Q: What does r²SCAN give for hexagonal Sc3AgAl3Ge2 [P-62m]?
A: The formation enthalpy is -0.62 eV/atom.

Q: What does SG4 give for Ni4AuAl3 [P4/mmm]?
A: The density of states within about 0.4 eV of the Fermi energy is 0.481 states/eV per atom.

Q: What does BEEF-vdW give for the (100) surface of NaAcPb2S4 [I4/mmm] (11.8 Å film)?
A: The ionisation energy is 4.67 eV.

Q: What does GGA-PBEsol give for neutral Va_Sb (site 1 of 5) in monoclinic ordered GaAs0.375Sb0.625 [Pm] (32-atom cell) (remark: doubtful: a label or description may not fit the structure that was computed)?
A: The density of states within about 0.4 eV of the Fermi energy is 0.239 states/eV per atom.

Q: What does r2SCAN+SOC give for Pd substituting for Pt in NbMo5Pt2 [P-4m2] (1 in 8)?
A: The ΔE_sub is 0.91 eV.

Q: What does LDA give for tetragonal ordered Mg0.5Hg0.5Te [I-42d] (remark: doubtful: it includes the strain energy of another functional's geometry)?
A: The formation enthalpy is -0.46 eV/atom.

Q: What does HSE give for Si_Sb in cubic PdNiSb [F-43m] (1 in 8)?
A: The density of states within about 0.4 eV of the Fermi energy is 0.463 states/eV per atom.

Task: estimate the HISS result for the (110) surface of Hf4ZrC2N3 [I4mm] (6.8 Å film).
Answer: theoretical VBM–CBM gap 0.00 eV

Q: What does HSE give for In_Ge (site 2 of 3) in monoclinic Ge3Sb2Se3Te3 [Cm] (1 in 9)?
A: The density of states within about 0.4 eV of the Fermi energy is 0.267 states/eV per atom.

Task: estimate the PET-OMat-S (machine-learned potential) result for Y4Au6SiGe [Fmm2].
Answer: formation enthalpy -0.82 eV/atom

Q: What does GGA-PBEsol give for neutral Mn_Al in rhombohedral MnRuFeAl [R3m] (32-atom cell)?
A: The average outward displacement of the defect's nearest neighbors is -0.023 angstrom and the largest displacement of a host atom is 0.057 angstrom.

Q: What does HSEsol give for the hexagonal Y3Ir2NiAl3 (10-10) surface [P-62m] (17.9 Å film)?
A: The theoretical VBM–CBM gap is 0.00 eV.